An O atom (bonded to 2 In and 1 Ga; 3.77 Å from the defect) at an O vacancy (charge 0; the missing O was bonded to 1 In, 1 Ga and 1 Zn; nearest metals In at 1.4 Å, Ga at 1.4 Å, Zn at 2.6 Å, Zn at 3.4 Å and Zn at 3.5 Å) in low-density a-InGaZnO4 model with ρ = 5.24 g·cm⁻³ was studied in r2SCAN (remark: such values missed their lab check; a learned potential made the glass), where its ¹⁷O C_Q equals 5.45 MHz and its EFG tensor asymmetry equals 0.68.

Within r2SCAN+rVV10, the reaction [C5H9O2]* + Ru(EtCp)2 → EtCp* + [C5H9O2]Ru(EtCp) (Ru(EtCp)2 = bis(ethylcyclopentadienyl)ruthenium) at a full inhibitor layer of pivalic acid (bound by tBuCOOH + OH* → C5H9O2* + H2O; 0.7 per nm²) on methylated a-SiO2 (SiOCH model) with 2.8 Si-CH3 and 1.4 OH per nm² (slab cell with a surface area of 1.45 nm²) (remark: not checked against measurements; a higher saddle may lie on the way; from a constrained structure, not a true saddle; one patch of a glass that a learned potential made; the slab may have a lower form) is found to have a saddle-point energy relative to the isolated reactants of 3.57 eV and a surface reaction barrier starting from the adsorbed state of 4.31 eV.

The reaction F(g) → F(surface) on Si(100) slab with F surface coverage of 3.4 atoms per square nanometre, built from the bare p(2×2) surface with buckled dimers (A = 1.18 nm² per surface cell) was studied in rev-vdW-DF2//r2SCAN+rVV10 (remark: r2SCAN+rVV10 missed its lab check on metals), where its ΔE_r averaged over coverage from 0 to this value equals -5.77 eV.

the decomposition of surface-bound SiH3OH to surface-bound SiH2OH and hydrogen adatom on Mo(111) was studied in harmonic transition-state theory on optB88-vdW//rev-vdW-DF2 (remark: the same calculation in rev-vdW-DF2 missed its lab check on barriers; it probably has a faster way to split), where its log10 of the rate constant of the forward reaction in s⁻¹ at 200 °C equals 12.9, its log10 of the rate constant of the forward reaction in s⁻¹ at 300 °C equals 12.9, its log10 of the rate constant of the forward reaction in s⁻¹ at 400 °C equals 12.9, its log10 of the reverse rate coefficient in s⁻¹ per surface site at 300 °C, for unit coverages of the reacting species equals 1.9 and its log10 γ at 300 °C, γ = reaction probability per gas-surface collision equals 0.0.

a free-standing (101) film of 4 cation layers cut from polar orthorhombic (Pca21) HfO2 (polar axis c, with 1 × (F⁻ added on the positive face and O replaced by F on the negative face) per 36 Å² cell) was studied in HSE06 on r2SCAN+rVV10 geometries (remark: not checked against measurements; the k-mesh can miss a band edge), where its ionization energy I at the face with positive polarization charge equals 7.60 eV, its ionisation energy at the polarisation's negative face equals 8.30 eV, its electron affinity of the positive polar surface equals 2.32 eV, its electron affinity of the negative polar surface equals 3.03 eV and its calculated energy band gap (counting any surface states) equals 5.28 eV.